Computed values

With the study of doping limits (r2SCAN, against HSE06's band edges), we obtain for RbAg₂BS₃ (Pmmn, orthorhombic) an upper limit of the Fermi level under n-type doping, measured down from the CBM of 0.86 eV.